First-principles data

HfCoCl6 in C2/c
functional: r2SCAN+U+rVV10
computed band gap: 3.29 eV

Sb16Se21S3 in P-1
functional: r2SCAN+rVV10
energy above the ground-state hull: 2 meV/atom
E_coh: 3.06 eV atom⁻¹
crystal density: 5.58 g/cc
formation energy with SOC: -0.282 eV atom⁻¹